Ge3Si11 (R3m) by MACE-MPA-0 (machine-learned potential) -> cell volume per atom 21 Å3/atom
K2CdGeTe4 (I-4) by HSE -> cell volume per atom 39 Å3/atom
MgHgTe2 (C2/m) by GGA-PBEsol -> wavenumber of the lowest-lying optical phonon at the Brillouin zone centre (negative if imaginary) -34.32 cm^-1
MnNi5 (Cmmm) by PBEsol+SOC -> net magnetic moment μ 1.0 μB/atom